Calculated properties

With DFT-PBEsol, we obtain for the Σ51 (551)[1-10] symmetric tilt grain boundary in fcc Cu (laterally clamped tension normal to the boundary at 0 K, bicrystal with 48 sites, least width 2.5 Å, boundary spacing 12 Å, 450 eV energy cutoff, clean bicrystal length as gauge length, tension counted positive) a normal stress (at 0% strain) of -0.3 GPa, a normal stress (at 3% strain) of 5.6 GPa, a normal stress (at 6% strain) of 10.1 GPa, a normal stress (at 9% strain) of 13.6 GPa, a normal stress (at 12% strain) of 16.3 GPa and a normal stress (at 15% strain) of 17.8 GPa.